Computed values

At the r2SCAN meta-GGA level, orthorhombic Pt5 Ru1 Ti2 (Pbam) shows a R(450 nm) of 68 %, a R(550 nm) of 62 %, a R(633 nm) of 60 % and a R(650 nm) of 60 %.

At the r2SCAN meta-GGA level, tetragonal Ga5 Ni1 Ru4 (P4/mmm) shows an imaginary part of the dielectric constant due to interband transitions at 0.5 eV of 55, an imaginary part of the dielectric constant due to interband transitions at 0.75 eV of 29, an imaginary part of the dielectric constant due to interband transitions at 1 eV of 17, an imaginary part of the dielectric constant due to interband transitions at 1.25 eV of 9.6, an imaginary part of the dielectric constant due to interband transitions at 1.5 eV of 8.0 and an imaginary part of the dielectric constant due to interband transitions at 2 eV of 8.0.